Compound; Symmetry; Case; Theory; Remark; Result
Si(111), with one H on each top Si atom; -; "etch step (*Si)2SiBr2 + Br(g) → (*Si)SiBr3 + *Si• (Br• breaking the Si-Si back bond; once the site has reacted with 1 HBr), 1.15 nm² cell"; r²SCAN+rVV10; "its electronic state is in doubt; the saddle covers only a later part of the step"; "r(Si-Br) at the TS, bond formed 2.33 angstrom; Si–Si distance at the saddle point, bond broken by the reaction 2.79 angstrom; lower bound on the magnitude of the transition-state imaginary frequency 13 cm-1"
amorphous phase of In-Ga-Zn-O with 1:3:2 cation stoichiometry; -; "O atom (bonded to 1 In, 1 Ga and 1 Zn; 2.38 Å from the defect) at an O vacancy holding one H (charge -1; as H on metal; the missing O was bonded to 1 In, 1 Ga and 2 Zn; nearest metals Zn at 1.4 Å, Ga at 1.6 Å, Zn at 2.3 Å, In at 2.4 Å and Ga at 3.4 Å)"; r2SCAN; "not checked against measurements; a learned potential made the glass; it may ionize in a larger cell; metals trap two of the electrons, and in HSE06 such forms are almost never as stable as charge +1; without the cell's charged background, about 0.2 eV higher per unit of positive charge; with the core hole its sign may differ"; "initial-state ΔBE(O 1s) vs. the O mean in the defect-free film -0.41 eV; initial-state ΔBE(O 1s) vs. the same atom without the defect -0.42 eV"
rutile germania; P42/mnm, #136; Y_Ge center, charge -1, no free-carrier scattering, averaged over directions; PBEsol (partly with r²SCAN force constants) + T-matrix and Boltzmann transport; "the same calculation in r2SCAN missed its lab check on dopants that give free carriers; the defect's scattering is probably a little low; rough, as an atom is too loosely held to be harmonic"; "phononic thermal conductivity at room temperature with 1 × 10¹⁷ defects per cubic centimeter 44.9 W/mK; lattice thermal conductivity at room temperature for a defect concentration of 1 × 10¹⁸ cm⁻³ 44.8 W/mK; lattice thermal conductivity at room temperature for a defect concentration of 1 × 10¹⁹ cm⁻³ 43.3 W/mK; phononic thermal conductivity at room temperature with 1 × 10²⁰ defects per cubic centimeter 34.8 W/mK; κ_L at room temperature with 1 × 10²¹ defects/cm³ 16.9 W/mK"
wurtzite Al0.67Sc0.33N(0001) film sandwiched between two Pt(111) electrodes under short-circuit boundary conditions; -; 16 cation planes thick, ordered alloy with zigzag chains of the rarer cation, fcc Pt strained to fit the film, abrupt single-domain model, planes counted from the interface that the polarization points away from; r²SCAN+rVV10; not checked against measurements; "mean net Bader charge on the cations of cation layer 13 2.23 e; mean net Bader charge on the cations of cation layer 14 2.23 e; mean net Bader charge on the cations of cation layer 15 2.23 e; mean net Bader charge on the cations of cation layer 16 2.19 e"
MoNF2(ad) → MoF2(ad) + N(ad) on β-Mo2N(001) (Mo/N-terminated); -; -; harmonic transition-state theory on optB88-vdW//rev-vdW-DF2; "the same calculation in rev-vdW-DF2 missed its lab check on barriers; the saddle has no imaginary mode on a rigid slab; the barrier may be too low, as DFT didn't follow the whole path"; "200 °C forward rate constant, log10(k/s⁻¹) 0.6; 300 °C forward rate constant, log10(k/s⁻¹) 2.8; 400 °C forward rate constant, log10(k/s⁻¹) 4.4; log10 k_b (s⁻¹ per site, unit coverages) at 300 °C 2.2"
4H-silicon carbide; -; Mg_Si-H_i pair, 4H polytype, charge +1, spin 1, on the quasi-cubic site of Si, about Cs symmetry, nucleus: Si with 4 C at 1.85 to 1.90 Å, 3.74 Å from the atom with the most spin; DD-PBE0 on HSE06 geometries; the isotropic part lacks core polarization; "²⁹Si isotropic hyperfine coupling constant 9.31 MHz; anisotropic part b of the silicon-29 hyperfine interaction (where A∥ = a + 2b) 0.16 MHz"
wurtzite InN; P63mc; interstitial Cu, with the pure elements as reservoirs; rev-vdW-DF2 with HSE06 band edges; "an unsure finite-size correction; a lower state may be missing; not checked against measurements"; "E_form (E_F at midgap) 1.34 eV; defect charge state q (E_F at midgap) 1 e"
amorphous InGaZnO4 of low density (5.24 g/cm³); -; "Zn atom (bonded to 4 O; to 3 O without the defect; 2.83 Å from the defect) at an O vacancy (charge +2; the missing O was bonded to 1 In, 1 Ga and 1 Zn; nearest metals Ga at 2.1 Å, In at 2.4 Å, Zn at 2.4 Å, Zn at 2.8 Å and In at 3.2 Å)"; LAK on r²SCAN geometries; "such values missed their lab check; a learned potential made the glass"; QCC C_Q for Zn-67 -32.6 MHz
Pd on Mo's site in free-standing monolayer 2H-MoTe2; -; -; HSE06; such sites, shapes and spins missed their lab check; "minimum Pd–Te distance for defect charge -2 2.58 angstrom; Bader charge on Pd (q = -2) -0.28 e"
amorphous phase of In-Ga-Zn-O with 1:2:1 cation stoichiometry; -; "hydroxyl's O at interstitial H (charge -1; with two electrons trapped on metals)"; HSE06 ΔSCF on r²SCAN geometries; "a learned potential made the glass; without the cell's charged background, about 0.2 eV higher per unit of positive charge; some sites may ionize in a larger cell; most sites include a lasting rearrangement of the glass; most sites are probably less stable than at charge +1"; "mean O 1s core-level binding-energy shift over 16 sites (relative to the O mean in the defect-free film) 0.97 eV; XPS binding-energy shift of O 1s from the oxygen average in the defect-free film (lowest value among 16 sites) -0.14 eV; O 1s core-level binding energy shift relative to the O average in the defect-free film (maximum over 16 sites) 1.96 eV; O 1s core-level shift (CLS) from the mean O 1s binding energy of the defect-free film, averaged over the 3 sites with 1 Ga and 1 Zn nearest neighbours 0.90 eV; O 1s core-level shift (CLS) from the mean O 1s binding energy of the defect-free film, averaged over the 5 sites with 1 In and 1 Ga nearest neighbours 0.74 eV"
bare (100) face of TiN; -; O atom (bonded to S) of intact adsorbed MeSO3H, coverage 0.86 per nm²; r²SCAN ΔSCF on r²SCAN+rVV10 geometries; "its lab check passed, but had no case like this; at best metastable, as a reacted form is lower; the hole is probably overscreened in this small cell; a charge-transfer final state, so the main line may lie higher"; O 1s binding energy (referenced to the Fermi level, calibrated to one measured line) 534.11 eV
TiSi2(001) (Strukturbericht C54, clean surface); -; "surface Ti atom (bonded to 8 Si, and to F of the adsorbate; 0.1 Å above the adsorbate-free surface's top heavy atom) beside reacted WF6 (split into F4W (on Si and Ti), F (on Si and Ti) and F (on Ti)), coverage 0.64 per nm²"; r²SCAN+rVV10; "the thin slab distorts; the surface is metastable, as it has a lower form; other products may be lower"; "minimum Ti–Si bond length 2.60 angstrom; maximum bond distance r_max(Ti–Si) 2.87 angstrom; Ti–F bond length to the adsorbate 2.04 angstrom"
rearranged form of fluorinated β-Ga2O3(010), with terminal F and bridging F, after replacing 0.7 O per nm² by 2 F each; -; reaction O(surface) + F2(g) → 2 F(surface) + 1/2 O2(g), 1.37 nm² cell; HSE06//r²SCAN+rVV10; not checked against measurements; ΔE_r averaged over coverage from 0 to this value -3.65 eV
wurtzite AlN with 25% Zn and 25% Si on the cation sublattice; -; stress-free, one quasi-random Al24Zn12Si12N48 cell, single domain; r2SCAN; not checked against measurements; "piezoelectric stress constant e33 1.04 C/m2; piezoelectric stress constant e31 -0.44 C/m2; piezoelectric stress constant e15 -0.28 C/m2; thin-film piezoelectric stress constant e31,f (clamped) -0.71 C/m2"
amorphous oxide of Ga and Zn in the atomic ratio 5:1; -; "Ga atom (bonded to 5 O; 3.79 Å from the defect) at an O vacancy (charge 0; the missing O was bonded to 2 Ga and 2 Zn; nearest metals Ga at 1.5 Å, Ga at 1.7 Å, Zn at 2.5 Å, Zn at 2.6 Å and Ga at 3.3 Å)"; r2SCAN; "such values missed their lab check; a learned potential made the glass"; "C_Q (e²qQ/h) of ⁷¹Ga 10.4 MHz; EFG asymmetry parameter η 0.64"
a free-standing (011) film of 3 cation layers cut from non-polar orthorhombic (Pbcn) ZrO2; -; indexed on a 5.0 × 5.6 × 5.2 Å cell, bare; HSE06 on r²SCAN+rVV10 geometries; "not checked against measurements; the Pbcn crystal isn't quite a minimum; the film left that phase as it relaxed, and what it became depends on the search"; "surface excess energy per unit area relative to the parent crystal, averaged over both sides 1.289 J/m²; relative energy with the bulk monoclinic (P21/c) phase set to zero 1142.7 meV per cation; absolute vacuum-level difference between the two surfaces 0.00 eV"
elementary step CH2N* + * → CH2* + N* on RuAl(100) with Al termination; -; -; RPBE//rev-vdW-DF2; -; barrier height from the adsorbed reactant to the transition state 1.91 eV
wurtzite GaN with Sb on 8.33% of the cation sites; -; stress-free, one quasi-random Ga44Sb4N48 cell, single domain; r2SCAN; the same calculation in r2SCAN+rVV10 missed its lab check; "piezoelectric coefficient d33 0.3 pm/V; piezoelectric coefficient d31 0.0 pm/V; piezoelectric coefficient d15 -2.8 pm/V; clamped-film piezoelectric coefficient d33,f along c 0.29 pm/V"
the reaction CH3N(CH2)CH3* → CH3N(CH2)CH2* + H* on Mo(110); -; -; rev-vdW-DF2; not checked against measurements; reaction energy at infinite separation of the adsorbed species -0.50 eV
rutile TiO2 with 1 Ti replaced by Ca and 2 by Ta in a supercell of 16 formula units; -; lowest arrangement found, stress-free, space group P1, the ideal rutile cell's axes a ≤ b; LDA; "not checked against measurements; the rutile cell can't hold a distortion that may lower it"; "unit-cell dimension a 4.598 angstrom; cell parameter along the b axis 4.599 angstrom; c 2.971 angstrom; V_f.u. 31.41 Å^3; maximum deviation from 90° of the angles between lattice vectors 0.1 degrees"
reaction Rh(acac)(cod)(g) + 11 NH3(g) → Rh(s) + 11 HCN(g) + 2 CO(g) + 41/2 H2(g); -; acac: acetylacetonate, cod: 1,5-cyclooctadiene; rev-vdW-DF2; this method missed its lab check, putting depositions too far uphill; "E_elec(products) − E_elec(reactants) 27.28 eV; Gibbs free energy change at 200 °C for gaseous reactants and products each at 1 bar 8.31 eV; Gibbs free energy change at 300 °C for gaseous reactants and products each at 1 bar 5.37 eV; Gibbs free energy change at 400 °C for gaseous reactants and products each at 1 bar 2.38 eV"
gaseous TaF5(thf); -; name: pentafluoro(tetrahydrofuran)tantalum; binary-encounter-Bethe (BEB) theory on Hartree-Fock orbitals with an ωB97M-V threshold; "not checked against measurements; Hartree-Fock's electronic state may differ from DFT's"; "Maxwellian electron-impact ionization rate coefficient at T_e = 2 eV 7.1e-17 m³/s; Maxwellian electron-impact ionization rate coefficient at T_e = 3 eV 9.6e-16 m³/s; Maxwellian electron-impact ionization rate coefficient at T_e = 5 eV 1e-14 m³/s; Maxwellian electron-impact ionization rate coefficient at T_e = 10 eV 7.7e-14 m³/s"
reaction O2* → 2 O* on Ru(0001) precovered with 1.3 chd per nm²; -; 1.59 nm² cell, chd: 1,3-cyclohexadiene; RPBE//rev-vdW-DF2; "an adsorbed state may be short-lived; the search may have missed a lower arrangement of the layer; the saddle is mainly another motion than the bond's breaking"; barrier height from the adsorbed reactant to the transition state 0.01 eV
GaEt3 adsorbed on bare α-Al2O3(0001); -; coverage 0.73 per nm², reacted: split into GaC4H10 (on Al and O) and C2H5 (on Al), 1 Ga-C bond opened; ωB97M-V//r²SCAN+rVV10; "not checked against measurements; other products may be lower"; E_ads for reactive adsorption from the gas phase (negative if exothermic) -2.78 eV
electron-induced heterolytic cleavage SiHBrI → SiHI⁺ + Br⁻ in the gas phase; -; -; ωB97M-V//ωB97X-D3(BJ); not checked against measurements; thermochemical threshold at 0 K 8.05 eV
CH3N(CH3)CH2CH2NCH2 adsorbate on the Ni/Si-terminated NiSi(111) facet; -; -; detailed balance with unit sticking on optB88-vdW//rev-vdW-DF2; the same calculation in rev-vdW-DF2 missed its lab check on binding energies; "log10 of the thermal desorption rate constant k_des in s⁻¹ at 200 °C -8.2; log10 of the thermal desorption rate constant k_des in s⁻¹ at 300 °C -3.2; log10 of the thermal desorption rate constant k_des in s⁻¹ at 400 °C 0.3"
N on O's site in amorphous Ga-Zn oxide (Ga:Zn = 2:1); -; at an O site originally bonded to Ga at 1.83 Å, Ga at 1.94 Å, Zn at 2.09 Å; HSE06 (relaxed in HSE06); "a learned potential made the glass; not checked against measurements, and a related check on crystals missed; one site in one model; includes a lasting rearrangement of the glass"; U_eff 0.33 eV
tetragonal (P4mm) PbTiO3(001) sandwiched between RuO2-terminated SrRuO3(001) electrodes under short-circuit conditions; -; 17 cation planes thick, ending in PbO, cubic perovskite SrRuO3 strained to fit the film, abrupt single-domain model, with Ba in place of all the outermost cations at its top interface, polarized toward the top interface; RPBE on r²SCAN+rVV10 geometries; "not checked against measurements; carriers spilled into the film in r2SCAN+rVV10, so barriers and fields reflect a pinned band edge, not the interface; a band edge is near the Fermi level in r2SCAN+rVV10, so carriers may spill into the film in the reference capacitor"; ΔΦ_Bn (top interface, vs. stoichiometric interface) -0.18 eV
gas-phase dissociation HOCH2CH2OH⁺ → CH2CH2OH⁺ (rearranged) + OH; -; parent molecule: ethylene glycol; ωB97M-V//ωB97X-D3(BJ); not checked against measurements; ΔE_diss(0 K) 0.83 eV
gas-phase reaction HfCp2Me2 + HF → HfCpMe2F + CpH; -; -; transition-state theory on ωB97M(2)//PBE0-D3(BJ); "not checked against measurements; the barrier from the reactants' complex may be much higher"; "decadic logarithm of the rate per molecule (s⁻¹) at T = 200 °C with 100 Pa of the co-reactant -5.3; decadic logarithm of the rate per molecule (s⁻¹) at T = 300 °C with 100 Pa of the co-reactant -3.8; decadic logarithm of the rate per molecule (s⁻¹) at T = 400 °C with 100 Pa of the co-reactant -2.7"
cubic indium(III) oxide; -; Li_In center, C2-symmetric In site, charge -2; r2SCAN; -; Li off-centering distance d_off 0.14 angstrom
alpha-quartz silicon dioxide; P3221, #154; Ga_Si-H_i pair, net spin 1 μB at charge +1 and 0 μB at charge 0; r2SCAN; "one charge would lose its carrier to a band; depends on the cell's size; such values missed their lab check"; "effective phonon frequency ħΩ for charge state +1 in the +1/0 configuration coordinate diagram 22 meV; Franck–Condon shift d_FC in charge state 0, from the geometry of charge state +1 0.46 eV; Huang-Rhys parameter for charge state 0, from the relaxed geometry of charge state +1 6.9; effective phonon frequency ħΩ for charge state 0 in the +1/0 configuration coordinate diagram 30 meV; full width at half maximum of the emission band at 0 K for electron capture at charge +1 0.51 eV"